Simulation summary

With BLYP, we obtain for a neutral missing Te atom (V(Te)) (site 1 of 3) in ordered Sn₀.₂₅Ge₀.₇₅Te (Cm) (24-site supercell, all Δμ = 0 relative to the elemental phases) (remark: doubtful: it includes the strain energy of another functional's geometry) a formation energy of 0.75 eV.

Calculations on a neutral missing Ge atom (V(Ge)) in GeS₂ (I4̄2d) (24-atom supercell, Ge-rich conditions) with PET-OMat-S (machine-learned potential) yield a formation energy of 3.32 eV.

Calculations on neutral interstitial Al (Alᵢ) in Ga₂AlNAs₂ (Pm) (24-site supercell, all Δμ = 0 relative to the elemental phases) with r²SCAN+rVV10 (remark: doubtful: it includes the strain energy of another functional's geometry) yield a formation energy of 1.89 eV.

Calculations on a neutral missing C atom (V(C)) in HfC (I4/mmm) (Hf-rich chemical potentials, 32 atoms per supercell, biaxial ε∥ = +0.5% in (001)) with DFT (PBEsol) yield a formation energy of -0.67 eV.

With DFT (PBE), we obtain for a neutral Cl-on-Br antisite (Cl(Br)) in Ag₂Na₂Cl₃Br (Pmm2) (+2.4% biaxial strain in the (001) plane of the ordered structure, 32-atom supercell, referenced to the pure elements) a formation energy of -0.29 eV.

With DFT (r2SCAN), we obtain for a neutral Hf-on-Si antisite (Hf(Si)) (site 2 of 2) in HfZrSi₂O₈ (I4̄) (24-site supercell, all Δμ = 0 relative to the elemental phases) (remark: doubtful: it includes the strain energy of another functional's geometry) a formation energy of -1.73 eV.

Calculations on a neutral missing Zn atom (V(Zn)) in ordered Hg₀.₅Zn₀.₅Te (P6₃mc) (32-site supercell, all Δμ = 0 relative to the elemental phases) with DFT (r2SCAN) (remark: doubtful) yield a formation energy of 2.06 eV.

Calculations on a neutral As-on-Sb antisite (site 2 of 3) in In2Ga4Sb3As3 (P3m1) (36-atom cell, from the pure elements) with DFT (LDA) (remark: doubtful: it includes the strain energy of another functional's geometry) yield a formation energy of 0.02 eV.

With PBE+D3(BJ), we obtain for neutral Li at an interstitial site (Liᵢ) in ordered AlP₀.₅As₀.₅ (R3m) (28-site supercell, all Δμ = 0 relative to the elemental phases) (remark: doubtful: it includes the strain energy of another functional's geometry) a formation energy of 0.16 eV.

With DFT (PBE), we obtain for a neutral missing Ge atom (V(Ge)) (4-fold site) in ordered Ge₁.₅Si₁.₅N₄ (R3̄m) (28-site supercell, all Δμ = 0 relative to the elemental phases) a formation energy of 7.55 eV.

With DFT (PBEsol), we obtain for neutral H at an interstitial site (Hᵢ) in K₃TaNb₂O₉ (Amm2) (30-site supercell, all Δμ = 0 relative to the elemental phases) a formation energy of 0.44 eV.

Calculations on a neutral Li-on-Mg antisite (Li(Mg)) in Li₂Mg (Cmcm) (36-atom supercell, Li-rich conditions) with DFT (PBE) yield a formation energy of -0.03 eV.